{"formula": "ZnCuPdLa", "sg": "R3m", "case": "Zn-site Al, substitution level 1/8", "xc": "HSE06", "substitution energy E_sub [eV]": -0.45}
{"formula": "Heusler AlRu2Nb", "case": "Al-site Au, substitution level 1/8", "xc": "HSE06", "substitution energy E_sub [eV]": 3.93}
{"formula": "ZnMgTe2", "sg": "I-42d", "case": "(110) facet, 15.5 Å thin film", "xc": "PBEsol", "surface energy per unit area [J/m2]": 0.35}
{"formula": "IrPTe", "sg": "P21/c", "case": "(001) facet, 6.0 Å thin film", "xc": "N12-SX", "computed electronic band gap [eV]": 0.00}